PdCaTe (I4₁md, no. 109) by GGA-PBEsol (remark: without LO-TO splitting) → top optical phonon 209 cm-1
AlZn₂Ca (R-3m, no. 166) by GGA-PBEsol (remark: without LO-TO splitting) → top optical phonon 304 cm-1